DFT results

HfO2/SiO2 on Si(001), Hf atom (bonded to 6 O at 2.06 to 2.30 Å and 1 Hf at 3.82 Å; 2.0 Å from the defect's centre; 2.2 Å into the amorphous HfO2 from the SiO2/HfO2 interface nearest the channel's upper face) at an O vacancy (charge 0; 1.1 Å into the amorphous HfO2 from the SiO2/HfO2 interface nearest the channel's upper face) in a stack
functional: HSE06 ΔSCF
remark: atoms' shifts narrowly missed their lab check; one small model of the interface; a final state kept from drawing electrons into an empty level; the frozen core made Hf's shifts 21% too large in test molecules
Hf 4f BE shift (reference: mean peak position inside the amorphous HfO2, defect absent): -0.73 eV

monoclinic HfO2 in P21/c, Re on Hf's site, charge +3, atom: Hf with 7 O at 2.03 to 2.29 Å, 4.0 Å from the defect
functional: PBEsol ΔSCF on r2SCAN geometries
remark: such values missed their lab check, which had only other elements; the frozen core may make Hf's shifts 10 to 20% too large
ΔE_B(Hf 4f) relative to the perfect crystal: 0.74 eV

layer of (001)-oriented m-HfO2 with an amorphous SiO2 underlayer, Hf atom (bonded to 7 O at 2.06 to 2.25 Å; 2.7 Å from the defect's centre; 4.1 Å into the monoclinic HfO2 from the interface) at interstitial H (charge +1; 5.6 Å into the monoclinic HfO2 from the interface) in a stack
functional: r2SCAN ΔSCF on HSE06 geometries
remark: atoms' shifts narrowly missed their lab check; one small model of the interface; the frozen core made Hf's shifts 21% too large in test molecules
defect-induced shift in the Hf 4f binding energy of the same atom: 0.40 eV